Computed values

Task: estimate the r²SCAN result for CaMnSi (P4/nmm).
Answer: valence-band hole effective mass within the ab plane 0.25 m₀ and effective mass of holes in the c direction 10 m₀